DFT results

1. SrLaAl3O7 (Cmm2, orthorhombic): r²SCAN shifted to the HSE06 gap long-wavelength index of refraction 1.73, high-frequency relative permittivity 2.98, refractive index at 589 nm 1.75, long-wavelength birefringence 0.029, 589 nm birefringence 0.030, νd 54
2. Eu2Re6S11 (R-3c, rhombohedral): r²SCAN shifted to the HSE06 gap long-wavelength index of refraction 3.05, high-frequency relative permittivity 9.31, refractive index at 589 nm 3.48, long-wavelength birefringence 0.091, 589 nm birefringence 0.146, direct absorption onset at α = 1 μm⁻¹ 2.20 eV
3. BaLaAuTe2S (Cmcm): r²SCAN+rVV10 shifted to the HSE06 gap long-wavelength index of refraction 2.86, high-frequency relative permittivity 8.17, refractive index at 589 nm 3.36, long-wavelength birefringence 0.063, 589 nm birefringence 0.281, direct absorption onset at α = 1 μm⁻¹ 2.00 eV
4. AgRe2O8 (P-1): r²SCAN+rVV10 shifted to the HSE06 gap long-wavelength index of refraction 2.02, high-frequency relative permittivity 4.10, refractive index at 589 nm 2.13, long-wavelength birefringence 0.121, 589 nm birefringence 0.171, direct absorption onset at α = 1 μm⁻¹ 2.40 eV
5. CsBiCo2Br8 (R-3, rhombohedral): r²SCAN+U+rVV10 shifted to the HSE06 gap long-wavelength index of refraction 2.01, high-frequency relative permittivity 4.04, refractive index at 589 nm 2.09, long-wavelength birefringence 0.021, 589 nm birefringence 0.030, νd 16
6. La2HfO5 (Pnma): r²SCAN shifted to the HSE06 gap long-wavelength index of refraction 1.99, high-frequency relative permittivity 3.96, refractive index at 589 nm 2.02, long-wavelength birefringence 0.016, 589 nm birefringence 0.016, νd 41
7. CaHCl2 (C2/m): r²SCAN+rVV10 shifted to the HSE06 gap long-wavelength index of refraction 1.63, high-frequency relative permittivity 2.66, refractive index at 589 nm 1.65, long-wavelength birefringence 0.052, 589 nm birefringence 0.055, νd 49
8. Pb2PdO6 (Pnnm): r²SCAN shifted to the HSE06 gap long-wavelength index of refraction 2.57, high-frequency relative permittivity 6.61, refractive index at 589 nm 2.84, long-wavelength birefringence 0.216, 589 nm birefringence 0.289, direct absorption onset at α = 1 μm⁻¹ 2.45 eV
9. Cs2MnAuS4 (Amm2, orthorhombic): r²SCAN+rVV10 shifted to the HSE06 gap long-wavelength index of refraction 2.08, high-frequency relative permittivity 4.35, refractive index at 589 nm 2.26, long-wavelength birefringence 0.690, 589 nm birefringence 0.944, direct absorption onset at α = 1 μm⁻¹ 3.02 eV
10. (NH4)2In2B2P4O16(OH)2 (P-1, triclinic): r²SCAN shifted to the HSE06 gap long-wavelength index of refraction 1.59, high-frequency relative permittivity 2.53, refractive index at 589 nm 1.60, long-wavelength birefringence 0.020, 589 nm birefringence 0.020, νd 79
11. Na3UCl7 (P1, triclinic): r²SCAN+U shifted to the HSE06 gap long-wavelength index of refraction 1.68, high-frequency relative permittivity 2.84, refractive index at 589 nm 1.71, long-wavelength birefringence 0.017, 589 nm birefringence 0.022, νd 31
12. CaCu3Ga2Nb2O12 (Pn-3, cubic): r²SCAN shifted to the HSE06 gap long-wavelength index of refraction 2.17, high-frequency relative permittivity 4.72, refractive index at 589 nm 2.24, νd 24, direct absorption onset at α = 1 μm⁻¹ 3.63 eV, computed onset energy in excess of the band gap Eg 0.01 eV
13. Cs2LiAsS4 (Fddd, orthorhombic): r²SCAN+rVV10 shifted to the HSE06 gap long-wavelength index of refraction 1.95, high-frequency relative permittivity 3.80, refractive index at 589 nm 2.01, long-wavelength birefringence 0.035, 589 nm birefringence 0.036, νd 21
14. CsPtO2 (Cmcm, orthorhombic): r²SCAN+rVV10 shifted to the HSE06 gap long-wavelength index of refraction 2.56, high-frequency relative permittivity 6.57, long-wavelength birefringence 1.846, 589 nm birefringence 0.852, direct absorption onset at α = 1 μm⁻¹ 1.65 eV, computed onset energy in excess of the band gap Eg 0.01 eV
15. NaCmMo2O8 (I-4): r²SCAN shifted to the HSE06 gap long-wavelength index of refraction 2.09, high-frequency relative permittivity 4.36, refractive index at 589 nm 2.14, long-wavelength birefringence 0.063, 589 nm birefringence 0.068, νd 29
16. SrP4 (P2_1/c, monoclinic): r²SCAN+rVV10 shifted to the HSE06 gap long-wavelength index of refraction 2.81, high-frequency relative permittivity 7.91, refractive index at 589 nm 3.27, long-wavelength birefringence 0.304, 589 nm birefringence 0.801, direct absorption onset at α = 1 μm⁻¹ 1.59 eV
17. full-Heusler Fe2TaAl (Fm-3m, cubic): r²SCAN shifted to the HSE06 gap long-wavelength index of refraction 4.46, high-frequency relative permittivity 19.9, refractive index at 589 nm 5.84, direct absorption onset at α = 1 μm⁻¹ 1.81 eV, computed onset energy in excess of the band gap Eg 0.00 eV, direct absorption onset at α = 10 μm⁻¹ 2.01 eV
18. La(BF4)3 (P63/m): r²SCAN shifted to the HSE06 gap long-wavelength index of refraction 1.35, high-frequency relative permittivity 1.84, refractive index at 589 nm 1.36, long-wavelength birefringence 0.002, 589 nm birefringence 0.002, νd 140
19. Li6HO(PO4) (F-43m, cubic): r²SCAN shifted to the HSE06 gap long-wavelength index of refraction 1.61, high-frequency relative permittivity 2.59, refractive index at 589 nm 1.63, νd 35, direct absorption onset at α = 1 μm⁻¹ 5.95 eV, computed onset energy in excess of the band gap Eg 0.17 eV
20. HgP2 (P4_32_12, tetragonal): r²SCAN shifted to the HSE06 gap long-wavelength index of refraction 3.31, high-frequency relative permittivity 11.0, refractive index at 589 nm 4.25, long-wavelength birefringence 0.024, 589 nm birefringence 0.085, direct absorption onset at α = 1 μm⁻¹ 1.99 eV
21. PbAlSbO6 (P-31c, trigonal): r²SCAN shifted to the HSE06 gap long-wavelength index of refraction 2.12, high-frequency relative permittivity 4.50, refractive index at 589 nm 2.28, long-wavelength birefringence 0.000, 589 nm birefringence 0.149, direct absorption onset at α = 1 μm⁻¹ 2.06 eV
22. Bi2NiMnO6 (C2/c, monoclinic): r²SCAN+U shifted to the HSE06 gap long-wavelength index of refraction 2.62, high-frequency relative permittivity 6.86, refractive index at 589 nm 2.82, long-wavelength birefringence 0.052, 589 nm birefringence 0.077, direct absorption onset at α = 1 μm⁻¹ 2.62 eV
23. Cu4O(AsO4)2 (P-1, triclinic): r²SCAN shifted to the HSE06 gap long-wavelength index of refraction 1.93, high-frequency relative permittivity 3.73, refractive index at 589 nm 1.99, long-wavelength birefringence 0.139, 589 nm birefringence 0.163, νd 20
24. KMo(BO3)2 (R-3, rhombohedral): r²SCAN+U shifted to the HSE06 gap long-wavelength index of refraction 2.01, high-frequency relative permittivity 4.04, refractive index at 589 nm 2.33, long-wavelength birefringence 0.252, 589 nm birefringence 0.795, direct absorption onset at α = 1 μm⁻¹ 2.10 eV